Calculated properties

Hf₂N₂Te in C2/c, #15 was studied in HSE06, where its calculated smallest valence-to-conduction band separation at the same k-point equals 2.13 eV.
Sr2Fe2O5 in Ima2 was studied in r²SCAN+U, where its formation energy per atom equals -2.42 eV/atom. Experimentally, it has a formation enthalpy of -509.6 kcal/mol (298 K).
PbCu2S2 in I4/mmm was studied in HSE06 with spin-orbit coupling, where its E_g,dir − E_g (HSE06+SOC) equals 0.29 eV and its HSE06 band gap reduction due to spin-orbit coupling equals 0.36 eV.
CuNbS₂ in P3̄m1, #164 was studied in r2SCAN, where its formation energy per atom equals -0.74 eV/atom.
Within r²SCAN+rVV10, Na₂Bi₂Al₃F₁₇ in P1̄, #2 (treated as non-magnetic) is found to have an atomic volume of 12.2 Å³ per atom.
GdAcO₃ in Pnma, #62 was studied in r2SCAN, where its maximum local magnetic moment equals 6.84 μ_B, its net magnetization equals 0.00 T and its energy change from FM to the most stable non-FM ordering equals -1 meV per magnetic atom.
Mg₂AsN₃ in Cmc2₁, #36 was studied in HSE06, where its calculated band gap E_g equals 2.55 eV.
Within r2SCAN, NaF2(BF4) in P-1 is found to have a theoretical density of 2.29 g/cc, an energy relative to the most stable decomposition products of 20 meV atom⁻¹ and a cohesive energy E_c of 3.94 eV/atom.